First-principles data

an isolated pair of neutral F and Cr atoms, lowest electronic state found, classical scattering by the repulsive part of the potential, by centre-of-mass energy
functional: scalar-relativistic LDA
remark: not checked against measurements
momentum-transfer cross section at 100 eV: 2.13 Å²
momentum-transfer cross section at 300 eV: 1.23 Å²
momentum-transfer cross section at 1000 eV: 0.615 Å²
momentum-transfer cross section at 3000 eV: 0.265 Å²

two-atom system of uncharged Cr and Bi in free space, lowest electronic state found, classical scattering, repulsive part of the potential, vs. center-of-mass energy
functional: scalar-relativistic CCSD(T)
remark: not checked against measurements; less sure, as one determinant describes the pair poorly
momentum-transfer cross section at 100 eV: 5.02 Å²
momentum-transfer cross section at 300 eV: 3.10 Å²
momentum-transfer cross section at 1000 eV: 1.67 Å²
momentum-transfer cross section at 3000 eV: 0.903 Å²